[r²SCAN] Zr3Ti3B2S4 (P3m1): bulk modulus = 151 GPa
[r²SCAN] ScOs (Pm3̄m, No. 221): bulk modulus = 177 GPa
[r²SCAN] BaAl2Si2 (P-3m1): bulk modulus = 60 GPa
[r2SCAN+rVV10] PtSi2As2 (P21/c): bulk modulus = 125 GPa
[r²SCAN] BaAgGe (R32, No. 155): bulk modulus = 44 GPa
[r²SCAN] WCo₃B₄ (Pm, No. 6): bulk modulus = 282 GPa
[r²SCAN] HfNi₄Si₂ (P4₂/mnm, No. 136), no spin: bulk modulus = 205 GPa
[r²SCAN] MgZrIr₂ (Fm3̄m, No. 225): bulk modulus = 194 GPa
[r2SCAN+rVV10] Cs₂ZnFe(CN)₆ (Fm3̄m, No. 225): bulk modulus = 65 GPa
[r²SCAN] Li₇NH₄ (I4/mmm, No. 139): bulk modulus = 36 GPa
[r²SCAN] EuScIr4 (F-43m): bulk modulus = 207 GPa
[r²SCAN] Th₂Pt₂In (P4/mbm, No. 127): bulk modulus = 123 GPa